First-principles data

With r2SCAN+rVV10, we obtain for Sr7Na2O8(0001) surface (space group No. 164) an electron affinity χ from a semilocal functional of -1.28 eV and a semi-local DFT ionization potential (IP) of 2.60 eV.

With r2SCAN+rVV10, we obtain for gamma-Si3N4(100) surface (space group No. 227) (remark: about 0.3 eV more on a face of like energy) an electron affinity χ from a semilocal functional of 3.11 eV and a semi-local DFT ionization potential (IP) of 7.11 eV. Measurements on Si3N4 (amorphous) find an electron affinity of 2.1 eV.

With r2SCAN+rVV10, we obtain for Na2BH4Cl(100) surface (space group No. 88) an electron affinity χ from a semilocal functional of 0.30 eV and a semi-local DFT ionization potential (IP) of 7.05 eV.

Calculations on the (100) surface of Ag2GeSeS2 (space group Cmc21) with r2SCAN+rVV10 yield an electron affinity χ from a semilocal functional of 4.84 eV and a semi-local DFT ionization potential (IP) of 5.63 eV.

Calculations on ScI4(001) surface (space group No. 2) with r2SCAN+rVV10 yield an electron affinity χ from a semilocal functional of 4.81 eV and a semi-local DFT ionization potential (IP) of 6.48 eV.

With r2SCAN+rVV10, we obtain for AgLiF4(001) surface (space group No. 14) an electron affinity χ from a semilocal functional of 7.12 eV and a semi-local DFT ionization potential (IP) of 8.70 eV.

With r2SCAN+rVV10, we obtain for InGa3B4O12(11-1) surface (space group No. 15) an electron affinity χ from a semilocal functional of 4.42 eV and a semi-local DFT ionization potential (IP) of 8.16 eV.

Calculations on the (11-20) surface of CdZn4S5 (space group P3m1) with r2SCAN+rVV10 yield an electron affinity χ from a semilocal functional of 4.00 eV and a semi-local DFT ionization potential (IP) of 5.94 eV.

Calculations on Sr3O4H2(0001) surface (space group No. 166) with r2SCAN+rVV10 yield an electron affinity χ from a semilocal functional of 0.21 eV and a semi-local DFT ionization potential (IP) of 4.41 eV.

Calculations on the (001) surface of Ra2PO2N2H (space group P212121) with r2SCAN+rVV10 yield an electron affinity χ from a semilocal functional of -1.07 eV and a semi-local DFT ionization potential (IP) of 2.76 eV.

With r2SCAN+rVV10, we obtain for TiPbO4(010) surface (space group No. 15) an electron affinity χ from a semilocal functional of 6.58 eV and a semi-local DFT ionization potential (IP) of 8.43 eV.

With r2SCAN+rVV10, we obtain for RaBaO4(301) surface (space group No. 62) (remark: about 0.5 eV more on a face of like energy) an electron affinity χ from a semilocal functional of 0.70 eV and a semi-local DFT ionization potential (IP) of 4.14 eV.

Calculations on β-YF3(010) surface with r2SCAN+rVV10 yield an electron affinity χ from a semilocal functional of 0.95 eV and a semi-local DFT ionization potential (IP) of 9.67 eV.

With r2SCAN+rVV10, we obtain for monoclinic MoGd2O6(42-1) surface an electron affinity χ from a semilocal functional of 3.97 eV and a semi-local DFT ionization potential (IP) of 6.33 eV.

Calculations on TcVNiO7(110) surface (space group No. 198) with r2SCAN+U+rVV10 yield an electron affinity χ from a semilocal functional of 5.77 eV and a semi-local DFT ionization potential (IP) of 7.69 eV.

With r2SCAN+rVV10, we obtain for AlGa3Ba12Te2O24(001) surface (space group No. 6) an electron affinity χ from a semilocal functional of 0.29 eV and a semi-local DFT ionization potential (IP) of 3.34 eV.